Calculated properties

Task: estimate the DFT-PBEsol result for BaPdAg2 in R-3m.
Answer: volume 25 Å³/atom

Task: estimate the PET-OMat-S (machine-learned potential) result for Bi2ClS4Sc in C2/m, no. 12.
Answer: volume 25 Å³/atom

Q: What does r²SCAN+rVV10 give for TlHfSe2Cl in P21/m?
A: The volume is 28 Å³/atom.

Q: What does r²SCAN+D3(BJ) give for Ag2Cl6Hf in P-31m, no. 162?
A: The volume is 25 Å³/atom.

Q: What does DFT-PBEsol give for BrCuGa2S3 in P1, no. 1 (remark: doubtful: it relaxed to a cell whose proportions differ from the given one's by over 8%)?
A: The volume is 21 Å³/atom.

Task: estimate the SevenNet-0 (machine-learned potential) result for Ti4TaFe5 in P4/mmm.
Answer: volume 13 Å³/atom

Task: estimate the DFT-PBEsol result for BNi2Pt in Cmcm, no. 63.
Answer: volume 10 Å³/atom

Q: What does DFT (r2SCAN) give for Pd2Se3Sn in P-3m1, no. 164?
A: The volume is 21 Å³/atom.

Q: What does hybrid DFT (HSE06) give for Ca3O8V2 in C2/m, no. 12?
A: The volume is 13 Å³/atom.

Task: estimate the MACE-MPA-0 (machine-learned potential) result for ordered Zr0.5Ti0.5O2 in I-4m2, no. 119.
Answer: volume 13 Å³/atom

Task: estimate the DFT (r2SCAN) result for Sn2Ta5W in P-4m2, no. 115.
Answer: volume 18 Å³/atom

Q: What does DFT (LDA) give for ordered Mg0.25Cd0.75Te in Pm-3m, no. 221?
A: The volume is 27 Å³/atom.